Computed values

| Formula | Space group | System | Functional | Result | lab value |
|---|---|---|---|---|---|
| K1 S4 Si1 Y1 | No. 4 | gap: HSE06, wavelength: 589, thickness: 500 | r2SCAN with independent particles and HSE06's gap | variation of the optical absorption onset with polarisation 0.16 eV; optical absorption coefficient α at 589 nm 0.00 per μm; maximum theoretical power conversion efficiency (PCE) of a solar absorber layer 500 nm thick 0.0 %; IPA optical dielectric constant 4.49; ν<sub>d</sub> 21.0 | - |
| Rb3CuO2 | P21/c | gap: HSE06, wavelength: 589, thickness: 500 | r2SCAN with independent particles and HSE06's gap | variation of the optical absorption onset with polarisation 0.06 eV; optical absorption coefficient α at 589 nm 0.00 per μm; maximum theoretical power conversion efficiency (PCE) of a solar absorber layer 500 nm thick 1.1 %; IPA optical dielectric constant 3.13; ν<sub>d</sub> 19.3 | - |
| wolframite-type ScNbO4 | P2/c | gap: G0W0, wavelength: 589, thickness: 500 | r2SCAN with independent particles and G0W0's gap | variation of the optical absorption onset with polarisation 0.14 eV; optical absorption coefficient α at 589 nm 0.00 per μm; maximum theoretical power conversion efficiency (PCE) of a solar absorber layer 500 nm thick 0.0 %; IPA optical dielectric constant 4.51; ν<sub>d</sub> 34.7 | - |
| Ag15 Ga16 S8 Se24 Tl1 | No. 1 | gap: HSE06, wavelength: 589, thickness: 500 | r2SCAN with independent particles and HSE06's gap | variation of the optical absorption onset with polarisation 0.33 eV; optical absorption coefficient α at 589 nm 4.34 per μm; maximum theoretical power conversion efficiency (PCE) of a solar absorber layer 500 nm thick 23.6 %; IPA optical dielectric constant 6.99 | - |
| Ag2 Ba1 Ge1 S4 | No. 121 | gap: HSE06, wavelength: 589, thickness: 500 | r2SCAN with independent particles and HSE06's gap | variation of the optical absorption onset with polarisation 0.24 eV; optical absorption coefficient α at 589 nm 0.00 per μm; maximum theoretical power conversion efficiency (PCE) of a solar absorber layer 500 nm thick 3.2 %; IPA optical dielectric constant 5.73 | - |
| barium hydride iodide | No. 129 | gap: HSE06, wavelength: 589, thickness: 500 | r2SCAN with independent particles and HSE06's gap | variation of the optical absorption onset with polarisation 0.25 eV; optical absorption coefficient α at 589 nm 0.00 per μm; maximum theoretical power conversion efficiency (PCE) of a solar absorber layer 500 nm thick 0.0 %; IPA optical dielectric constant 4.12; ν<sub>d</sub> 21.4 | - |
| MnTeO3 | Pnma | gap: HSE06, wavelength: 589, thickness: 500 | r2SCAN+U with independent particles and HSE06's gap | variation of the optical absorption onset with polarisation 0.07 eV; optical absorption coefficient α at 589 nm 0.00 per μm; maximum theoretical power conversion efficiency (PCE) of a solar absorber layer 500 nm thick 0.0 %; IPA optical dielectric constant 4.59; ν<sub>d</sub> 23.2 | - |
| copper magnesium tin sulfide | No. 121 | gap: HSE06, wavelength: 589, thickness: 500 | r2SCAN with independent particles and HSE06's gap | variation of the optical absorption onset with polarisation 0.17 eV; optical absorption coefficient α at 589 nm 5.44 per μm; maximum theoretical power conversion efficiency (PCE) of a solar absorber layer 500 nm thick 29.2 %; IPA optical dielectric constant 6.41 | - |
| Gd2 Hg1 S4 | No. 227 | gap: HSE06, wavelength: 589, thickness: 500 | r2SCAN with independent particles and HSE06's gap | variation of the optical absorption onset with polarisation 0.01 eV; optical absorption coefficient α at 589 nm 2.61 per μm; maximum theoretical power conversion efficiency (PCE) of a solar absorber layer 500 nm thick 29.2 %; IPA optical dielectric constant 6.51 | - |
| spinel MnFe2O4 | Fd-3m | gap: HSE06, wavelength: 589, thickness: 500 | r2SCAN+U with independent particles and HSE06's gap | variation of the optical absorption onset with polarisation 0.00 eV; optical absorption coefficient α at 589 nm 0.51 per μm; maximum theoretical power conversion efficiency (PCE) of a solar absorber layer 500 nm thick 17.0 %; IPA optical dielectric constant 5.34 | - |
| behierite (tantalum orthoborate) | - | gap: G0W0, wavelength: 589, thickness: 500 | r2SCAN with independent particles and G0W0's gap | variation of the optical absorption onset with polarisation 0.16 eV; optical absorption coefficient α at 589 nm 0.00 per μm; maximum theoretical power conversion efficiency (PCE) of a solar absorber layer 500 nm thick 0.0 %; IPA optical dielectric constant 4.26; ν<sub>d</sub> 45.8 | - |
| cadmium metastannate | No. 62 | gap: HSE06, wavelength: 589, thickness: 500 | r2SCAN with independent particles and HSE06's gap | variation of the optical absorption onset with polarisation 0.18 eV; optical absorption coefficient α at 589 nm 0.00 per μm; maximum theoretical power conversion efficiency (PCE) of a solar absorber layer 500 nm thick 2.2 %; IPA optical dielectric constant 4.15 | - |
| bixbyite diindium trioxide | No. 206 | gap: HSE06, wavelength: 589, thickness: 500 | r2SCAN with independent particles and HSE06's gap | variation of the optical absorption onset with polarisation 0.00 eV; optical absorption coefficient α at 589 nm 0.00 per μm; maximum theoretical power conversion efficiency (PCE) of a solar absorber layer 500 nm thick 2.2 %; IPA optical dielectric constant 3.96 | electronic permittivity 4.6 (bixbyite) |